DFT results

- Ga8Se [I4/mmm, No. 139]: r2SCAN volume 19 A^3/atom
- Sc2GeTe4 [R-3m, No. 166]: vdW-DF3-opt2 volume 29 A^3/atom
- In3Te2 [R-3m]: r2SCAN volume 32 A^3/atom
- stannite Ag2ZnSnS4, temperature: 300, grain: 20, mass of: Ag, mass: 63.5: Boltzmann equation in r2SCAN, with Ag's mass set to 63.5 r2SCAN Boltzmann-transport lattice thermal conductivity κ_lat at 300 K, averaged over x, y and z, with the mass of one element artificially changed 1.51 W/(m K), r2SCAN Boltzmann-transport lattice thermal conductivity κ_l along the best-conducting direction at 300 K after mass substitution on one element 1.70 W/(m K), lowest directional κ_L at 300 K (r2SCAN, phonon BTE, mass of one element altered) 1.15 W/(m K), lattice thermal conductivity anisotropy κ_max/κ_min at 300 K with one element's mass changed (BTE, r2SCAN) 1.47, direction-averaged κ_L at 300 K without isotope scattering (r2SCAN phonon BTE, modified atomic mass for one element) 1.52 W/(m K), r²SCAN BTE mode-averaged phonon linewidth normalized by frequency at 300 K with mass substitution on one element 5.22 %